Computed values

1. IrF5 adsorbed on Ir(211): detailed balance with unit sticking on rev-vdW-DF2 (remark: this method missed its lab check on binding energies) log10 of the desorption rate constant in s⁻¹ (200 °C) -27.8, log10 of the desorption rate constant in s⁻¹ (300 °C) -19.7, log10 of the desorption rate constant in s⁻¹ (400 °C) -14.0